Q: What does r2SCAN+U shifted to the HSE06 gap give for nickel metavanadate (No. 136)?
A: The calculated E_onset − E_g is 0.10 eV, the lowest photon energy with direct absorption coefficient α_dir ≥ 10 μm⁻¹ is 1.90 eV, the linear absorption coefficient (direct transitions, 589 nm) is 18 per μm and the ideal solar cell efficiency for a 0.5 μm thick absorber with direct absorption only is 28.1 %.

Q: What does r2SCAN give for Heusler Cu₂InY (No. 225)?
A: The unscreened plasma energy of the conduction electrons is 5.00 eV, the lowest plasmon frequency is 13.14 eV, the solar absorptance of an opaque sample is 45 %, the visible light transmission (VLT) through a 10 nm film is 25 % and the mean ε2 over 800–2500 nm (interband only, no Drude term) is 21.

Q: What does r2SCAN+rVV10 give for Cl₆CsNpPu (No. 15)?
A: The electron DOS mass m_de is 21 m_e, the effective density of states for electrons at T = 300 K is 2.4e+21 cm⁻³, the CB1–CB2 separation within the CBM spin channel is 0.00 eV, the density-of-states mass m_d* for holes is 18 m_e, the effective density of states at the valence band edge at 300 K is 1.9e+21 cm⁻³ and the valence-band separation E_v1 − E_v2 within the VBM spin channel is 0.00 eV.

Task: estimate the r2SCAN+rVV10 result for K5AgSb2 (R-3m).
Answer: ΔH_f -0.52 eV per atom

Task: estimate the r2SCAN result for Hg₂IMg₂O₆ (No. 12).
Answer: volume 15.9 A^3/atom

Task: estimate the r2SCAN result for AgBiPdS₃ (No. 19).
Answer: electron effective mass 0.96 m_e

Q: What does r2SCAN give for CuGe₄Sr₂Zn₃ (No. 115)?
A: The density of electronic states at ε_F is 0.27 per eV per atom.

Q: What does HSE06 give for Li₂Pb₂S₆U (No. 12)?
A: The calculated E_g^dir is 2.03 eV, the calculated E_gap with SO coupling is 1.80 eV and the calculated minimum direct band gap with spin-orbit coupling is 1.80 eV.

Q: What does r2SCAN give for SrLaIrO6 (P-31c)?
A: The density of electronic states at ε_F is 0.47 per eV per atom.

Q: What does r2SCAN give for Gd₂Li₆N₆U (No. 162)?
A: The Li–N nearest-neighbor distance is 2.07 Å, the U–N nearest-neighbor distance is 2.23 Å and the Gd–N nearest-neighbor distance is 2.44 Å.

Task: estimate the r2SCAN result for CuMg₄Rh₂ (No. 166).
Answer: ε_2^inter(0.5 eV) 59, ε_2^inter(0.75 eV) 64, ε_2^inter(1 eV) 31, ε_2^inter(1.25 eV) 28, ε_2^inter(1.5 eV) 23 and ε_2^inter(2 eV) 15

Q: What does r2SCAN give for Au₆Pd₂Y (No. 12)?
A: The resistivity–mean free path product along the worst axis is 20.0 ×10⁻¹⁶ Ω m².